DFT results

fluorinated α-Al2O3(0001), with 10.2 F per nm², reaction Al(HCOO)2* + F* + HCOOH(g) → Al(HCOO)3* + HF(g) at a top Al atom (originally bonded to 3 F and 3 O), in a rebuilt form of the surface, 1.37 nm² cell
functional: ωB97M-V//r²SCAN+rVV10
remark: not checked against measurements; the starting site has a lower form; the surface has many rebuilt forms, and lower ones may exist
reaction energy of the ligand's uptake: 0.30 eV

α-AlF$_{3}$ (11$\bar{2}$0) surface, reaction Al(acac)2* + F* + Hacac(g) → Al(acac)3* + HF(g) at a top Al atom (originally bonded to 5 F), 1.39 nm² supercell
functional: rev-vdW-DF2//r²SCAN+rVV10
remark: not checked against measurements; a state may be metastable
reaction energy of the ligand's uptake: 0.52 eV

amorphous HfO$_{2}$ film surface carrying 6.7 fluorine atoms per nm², reaction HfCl2* + F* + SiCl4(g) → HfCl3* + SiFCl3(g) at a top Hf atom (originally bonded to 5 F and 1 O), 1.19 nm² supercell
functional: ωB97M-V//r²SCAN+rVV10
remark: not checked against measurements; a state may be metastable; one patch of a glass that a learned potential made; the surface is metastable, as it has a lower form
reaction energy of the ligand's uptake: -0.27 eV

AlN(0001), with three F for every four top Al atoms, reaction Al* + F* + HCl(g) → AlCl* + HF(g) at a top Al atom (originally bonded to 3 N and 3 F), 1.33 nm² supercell
functional: ωB97M-V//r²SCAN+rVV10
remark: not checked against measurements; the polar slab has an unscreened field
reaction energy of the ligand's uptake: -0.07 eV

bare bixbyite In2O3(111), reaction In(CF3COO)2* + CF3COOH(g) → In(CF3COO)3* + H* (on O) at a top In atom (originally bonded to 5 O), 1.78 nm² cell
functional: ωB97M-V//r²SCAN+rVV10
remark: not checked against measurements; a state may be metastable
reaction energy of the ligand's uptake: -2.04 eV

InF$_{3}$ (01$\bar{1}$2), reaction In(NMe2)* + F* + Ga(NMe2)3(g) → In(NMe2)2* + GaF(NMe2)2(g) at a top In atom (originally bonded to 6 F), 1.17 nm² supercell
functional: r²SCAN+rVV10
remark: not checked against measurements
reaction energy of the ligand's uptake: 0.10 eV

ScF$_{3}$(100), fivefold site, reaction Sc* + F* + HCl(g) → ScCl* + HF(g) at a top Sc atom (originally bonded to 5 F), 1.62 nm² supercell
functional: ωB97M-V//r²SCAN+rVV10
remark: not checked against measurements
reaction energy of the ligand's uptake: -0.02 eV

bare (10$\bar{1}$0) surface of wurtzite ZnO, reaction ZnCl2* + PMe3(g) → ZnCl2(PMe3)* at a top Zn atom (originally bonded to 3 O), 1.34 nm² supercell
functional: ωB97M-V//r²SCAN+rVV10
remark: not checked against measurements; a state may be metastable
reaction energy of the ligand's uptake: -1.34 eV

LaF3(0001), reaction LaCl* + F* + HCl(g) → LaCl2* + HF(g) at a top La atom (originally bonded to 9 F), 1.33 nm² cell
functional: RPBE//r²SCAN+rVV10
remark: not checked against measurements
reaction energy of the ligand's uptake: 0.11 eV

HfOF$_{2}$ (amorphous), reaction Hf* + F* + HBr(g) → HfBr* + HF(g) at a top Hf atom (originally bonded to 6 F), 1.39 nm² supercell
functional: HSE06-D3(BJ)//r²SCAN+rVV10
remark: not checked against measurements; one site of one small amorphous model
reaction energy of the ligand's uptake: 0.15 eV

bare (110) surface of rutile SnO$_{2}$, reaction Sn* + CF3COOH(g) → Sn(CF3COO)* + H* (on O) at a top Sn atom (originally bonded to 5 O), 1.29 nm² supercell
functional: ωB97M-V//r²SCAN+rVV10
remark: not checked against measurements; sensitive to the slab's thickness
reaction energy of the ligand's uptake: -3.26 eV

HfF$_{4}$ (amorphous), reaction Hf* + F* + Sn(acac)2(g) → Hf(acac)* + SnF(acac)(g) at a top Hf atom (originally bonded to 6 F), 1.39 nm² supercell
functional: rev-vdW-DF2//r²SCAN+rVV10
remark: not checked against measurements; one site of one small amorphous model
reaction energy of the ligand's uptake: -1.05 eV

bare (111) facet of bixbyite-structured Sc$_{2}$O$_{3}$, reaction Sc* + CF3COOH(g) → Sc(CF3COO)* + H* (on O) at a top Sc atom (originally bonded to 5 O), 1.67 nm² supercell
functional: rev-vdW-DF2//r²SCAN+rVV10
remark: not checked against measurements; a state may be metastable
reaction energy of the ligand's uptake: -2.30 eV

ZrF$_{4}$ (β polymorph), (100) surface, reaction Zr(NH2)3* + F* + NH3(g) → Zr(NH2)4* + HF(g) at a top Zr atom (originally bonded to 6 F), 1.54 nm² supercell
functional: RPBE//r²SCAN+rVV10
remark: not checked against measurements; a state may be metastable
reaction energy of the ligand's uptake: 1.52 eV

GaF3(01-12) at its fivefold site, reaction Ga* + F* + Al(CH3)3(g) → Ga(CH3)* + AlF(CH3)2(g) at a top Ga atom (originally bonded to 5 F), 2.01 nm² cell
functional: HSE06-D3(BJ)//r²SCAN+rVV10
remark: not checked against measurements; a state may be metastable
reaction energy of the ligand's uptake: -0.50 eV

Cu(111) with an adatom, reaction CuI* + PMe3(g) → CuI(PMe3)* at the added Cu atom (originally bonded to 3 Cu), 1.37 nm² cell
functional: RPBE//r²SCAN+rVV10
remark: not checked against measurements
reaction energy of the ligand's uptake: -1.01 eV

β-Ga$_{2}$O$_{3}$(010) slab with a fluorinated surface holding 11.6 F per nm², reaction Ga* + F* + HI(g) → GaI* + HF(g) at a top Ga atom (originally bonded to 3 F and 2 O), 1.37 nm² supercell
functional: r²SCAN+rVV10
remark: not checked against measurements; the surface is metastable, as it has a lower form
reaction energy of the ligand's uptake: -0.74 eV